compound	space group	system	method	density of states within about 0.4 eV of the Fermi energy [states/eV per atom]
BaMgAuAg	R3m	neutral Mg vacancy, 32-atom cell	r2SCAN	0.465